Computed values

At the SevenNet-l3i5 (machine-learned potential) level, Hf3O (space group R-3c) shows a cell volume per atom of 17.5 Å^3/atom.
At the DFT-PBEsol level, Nb₄NiSi (space group P4/mcc) shows a formation energy per atom of -0.40 eV atom⁻¹.
At the LAK level, Ag₂Ni₃Sn₂ (space group Cm) shows a computed E_g of 0.00 eV.
At the r²SCAN+rVV10 level, In₂Al₄N₃Sb₃ (space group P3m1) shows a formation energy per atom of -0.33 eV atom⁻¹.
At the PBE+D2 level, BP (space group P6₃/mmc) shows a computed E_g of 0.00 eV. As measured, BP (zinc blende, F-43m) has a band gap of 2.0 eV.
At the HSE06@PBE level, Sr₂AlTaO₆ (space group P4/mmm) (uniaxial [100] strain of -1%) shows a computed E_g of 3.02 eV.
According to DFT (LDA), Fe₂CoPt₂ (space group I4mm) (remark: doubtful: it includes the strain energy of another functional's geometry) has a formation energy per atom of -0.06 eV atom⁻¹.
According to RPBE, Zr₃Ta₂Si₃ (space group P6₃/mcm) has a cell volume per atom of 18.2 Å^3/atom.
According to DFT-PBE, a 2D slab of PbSe has an E_vac − E_VBM of 4.50 eV.
At the DFT-PBEsol level, FeCoNi₂ (space group Pmm2) ((100) plane strained biaxially by -2.4%) shows a maximum distance from Ni to its first-shell neighbors of 2.484 Å and an ε_⊥ (normal to the (100) plane) of 2.783 %.
According to DFT-r2SCAN, IrCuAl₆ (space group P6̄m2) (under 7.5 GPa) has a dilatation ΔV/V of -5.036 %.
At the DFT-PBE level, Mg₃Cr₂Si (space group Fd3̄m) shows a formation energy per atom of 0.09 eV atom⁻¹.
At the DFT-PBE level, Cs₂FCl (space group R3̄m) (remark: without LO-TO splitting) shows a maximum zone-center phonon frequency (no LO-TO splitting) of 163 cm^-1.
According to PBE+D3(BJ), AlGa5N6 (space group P-6m2) has a conduction-band effective mass of 0.21 m0.
According to DFT-r2SCAN, pyrophanite (MnTiO₃) (-4.5% (0001) biaxial strain, out-of-plane dimension fixed) (remark: doubtful) has a conduction-band effective mass of 2.25 m0.
At the DFT-PBE level, NbMoN₂ (space group P3̄m1) (uniaxial [0001] strain of -1%) shows a cell volume per atom of 10.4 Å^3/atom.
According to DFT-r2SCAN, Ba2TiSnO6 (space group P4/mmm) (at 12 GPa) (remark: doubtful) has an orientationally averaged effective hole mass (harmonic average) of 1.430 m0.
According to MACE-MPA-0 (machine-learned potential), Sc₆VTe₂ (space group P6̄2m) (remark: without LO-TO splitting) has a maximum zone-center phonon frequency (no LO-TO splitting) of 187 cm^-1.
At the MACE-MPA-0 (machine-learned potential) level, In3AlN4 (space group P3m1) shows an isotropic shear modulus μ (Hill approximation) of 58.77 GPa, an isotropic Young's modulus in the Voigt–Reuss–Hill (VRH) scheme of 153.3 GPa, a C11 of 202.1 GPa, a C12 of 91.45 GPa, a C13 of 84.29 GPa and a C33 of 255.2 GPa.
At the DFT (LDA) level, NbPtS₂Se₂ (space group P2/m) (remark: doubtful: it includes the strain energy of another functional's geometry) shows a formation energy per atom of -0.57 eV atom⁻¹.
According to DFT-PBEsol, InPS₄ (space group I4̄) has a lowest Γ-point phonon frequency excluding acoustic modes (imaginary reported as negative) of 85.04 cm^-1.
According to LAK, WRe₃ (space group P4/mmm) has an electronic density of states near the Fermi level (within about 0.2 eV) of 0.789 states/eV per atom.
According to DFT (LDA), AlBNAs (space group P3m1) has a lowest Γ-point phonon frequency excluding acoustic modes (imaginary reported as negative) of 136.9 cm^-1.
According to PET-OMat-S (machine-learned potential), a 2D slab of Ga₄Te₂SeS (uniaxial Δa/a_0 = +2% at fixed transverse dimensions, with a the shortest lattice vector) has a total energy per atom referenced to zero strain of 2.591 meV per atom and a uniaxial stress as force per unit width (positive for tension) of 1.211 N/m.
At the EAM (force field) level, TiAgAl (space group P3m1) shows an incompressibility of 86 GPa.
According to DFT-PBEsol, Mg₄Se₃Te (space group Cm) has a computed minimum direct energy gap of 1.892 eV.
At the DFT-PBE level, CdFeTe₂ (space group P4̄m2) ((001) plane strained biaxially by +2%) shows a cell volume per atom of 31.8 Å^3/atom.
According to DFT-PBE, TbSmFe₂B₈ (space group I4/mmm) has a formation energy per atom of -0.51 eV atom⁻¹.
At the PET-OMat-S (machine-learned potential) level, CdP₂SnS₆ (space group R3̄) (R3̄-ordered, unlike-pair fraction 100%) (remark: doubtful: it includes the strain energy of another functional's geometry) shows a formation energy per atom of -0.36 eV atom⁻¹.
According to Tersoff (force field), R8 Ge has a lowest Γ-point phonon frequency excluding acoustic modes (imaginary reported as negative) of 59.49 cm^-1.
According to PET-OMAD-S (machine-learned potential), Zr₈Mo₄CN₃ (space group P3̄m1) has a cell volume per atom of 15.6 Å^3/atom.
According to DFT-PBEsol, ScGe₂TaO₆ (space group P4/mmm) (remark: doubtful) has an orientationally averaged effective hole mass (harmonic average) of 1.732 m0.